Computed values

Within MACE-MPA-0 (machine-learned potential), HfZrPt2Ga4 (space group Amm2) is found to have a VRH shear modulus G of 55.90 GPa, an isotropic Young's modulus in the Voigt–Reuss–Hill (VRH) scheme of 149.2 GPa, a maximum zone-centre phonon frequency ω_max of the modelled cell of 227.7 cm⁻¹, a mixing energy relative to ZrPtGa2 and HfPtGa2 in the Cmcm structure of 0.497 meV/atom, a Poisson's ratio (Voigt–Reuss–Hill average) of 0.335 and an aggregate compressional wave velocity V_P of 4.424 km/s.